DFT results

compound & space group & theory & average volume per atom [Å³/atom] \\
\hline
CdCl$_{4}$Ge & #156 & r2SCAN+D4 & 25.5 \\
Ba2(BH4)As & R3m & r2SCAN+D3 & 18.9 \\